Calculated properties

[r2SCAN] Ni2Pd (Immm) (remark: In frozen waves, with the same functional and other k-points, the mode nearest to the one at 249i cm⁻¹ lies at 106, so that frequency is doubtful): percent change of axes for 1 percent of volume (a) = 0.32, percent change of axes for 1 percent of volume (b) = 0.35, percent change of axes for 1 percent of volume (c) = 0.34
[r2SCAN+rVV10] AsO2 (P-1), at 300 K: median speed (heat carriers along the best direction) = 2.1 km/s, median lifetime (heat carriers along the best direction) = 14 ps
[r2SCAN and r2SCAN+rVV10] AgInGeS4 (I-4): largest Pockels coefficient = 5.53 pm/V, largest n3r = 76.4 pm/V, largest n3r over the permittivity along the field = 8.65 pm/V
[PBEsol+SOC] WRh3 (P63/mmc): phonon energy below which half of the resistivity at 77 K lies = 19 meV
[r2SCAN+SOC] cubic Ba2BiTaO6, n-type conduction: highest power factor over relaxation time (300 K) = 13 ×10¹⁰ W/(m K² s), highest power factor over relaxation time (600 K) = 36 ×10¹⁰ W/(m K² s), highest power factor over relaxation time (900 K) = 55 ×10¹⁰ W/(m K² s)
[r2SCAN] LaInO3 (P63cm): mean on site force constant (La) = 205 N/m, mean on site force constant (In) = 254 N/m, mean on site force constant (O) = 147 N/m
[r2SCAN] BaMn2(P2O7)2 (P-1), Ba 3d core level, reference: barium, in space group 229: binding energy from the valence band top = 779.58 eV, binding energy shift = -0.92 eV, initial state part of the shift = -3.28 eV, screening part of the shift = 2.37 eV
[r2SCAN] LaAl12O19 (P63mc): formation energy = -3.26 eV/atom